DFT results

When PtSb (10-10) (P63/mmc) deposited on K3OI (100) (Pm-3m) is calculated with r²SCAN+rVV10, the shortest interatomic distance across the interface is 2.07 Å and the interface dipole potential step ΔV is 3.63 eV.
We ran r²SCAN+rVV10 on F-43m CuI(110) on P-4m2 InGaAs2(100) [zincblende (110)], fit 3 (remark: this method missed its lab check) and found that its ΔE_v (film relative to the substrate) is 0.91 eV and its ΔE_c (film relative to the substrate) is 2.21 eV.
We ran r²SCAN+rVV10 on Pt (111) (Fm-3m) deposited on MnS (100) (Fm-3m) (remark: this method failed a lab check: work of separation) and found that its W_sep is 1.78 J m-2.
When F-43m ZnS(110) on F-43m ScAuSn(110) is calculated with r²SCAN+rVV10 with HSE06 band edges, the ΔE_v (film relative to the substrate) is -1.94 eV and the ΔE_c (film relative to the substrate) is 1.30 eV.